Computed values

1. ScCo2In [Fm-3m, #225]: SevenNet-l3i5 (machine-learned potential) B0 136 GPa
2. KCdSbBr3Cl3 [P1, #1]: PET-OMAD-S (machine-learned potential) B0 13 GPa
3. ordered Ir3Si0.5Ge0.5 [I-42m, #121]: PET-MAD-S 1.6 (machine-learned potential) B0 262 GPa
4. Cd3SeSTe [C2221, #20]: PBEsol B0 50 GPa
5. Ra2LaSbO6 [R-3, #148]: PET-MAD-S 1.6 (machine-learned potential) B0 120 GPa
6. CaLaPdAg [F-43m, #216]: HSE06 B0 54 GPa
7. YScCu2Ga2 [P-3m1, #164]: PET-OMAD-S (machine-learned potential) B0 87 GPa
8. CsLiCd3O4 [Cm]: MACE-MPA-0 (machine-learned potential) B0 59 GPa
9. RuCuAl [P-3m1, #164]: PBEsol B0 196 GPa
10. MgZn5Te6 [Pmm2]: PBEsol B0 47 GPa
11. Pd2CuAl3 [P-3m1]: HSE06 B0 152 GPa
12. NiZn2Al6 [P-62m, #189]: HSE06 B0 84 GPa
13. LiCuHgPbTe4 [I-4, #82]: PBEsol B0 35 GPa
14. CaIrRuSi2 [I-4m2, #119]: PBEsol B0 142 GPa
15. SrAsH [P21/m, #11]: PBEsol B0 37 GPa
16. V2Pt3Zn [P4/mmm, #123]: PBEsol B0 240 GPa
17. La6AsP3Se2 [C2]: SevenNet-0 (machine-learned potential) B0 68 GPa
18. alpha-quartz GeO2: PET-OMAD-S (machine-learned potential) B0 36 GPa; vs experiment: bulk modulus 30.5 GPa (quartz)
19. MgTiIrGa [F-43m, #216]: LDA B0 172 GPa
20. TlGa2AlAs4 [I-42m, #121]: PBEsol B0 63 GPa
21. PdSi [P4/nmm, #129]: r2SCAN B0 164 GPa
22. Pb2ZnSSe2 [Imm2, #44]: AM05 B0 32 GPa
23. WRu2Ni [P4/mmm, #123]: HSE06 B0 326 GPa
24. Sr2RuRhSi2 [P-4m2, #115]: PBEsol B0 37 GPa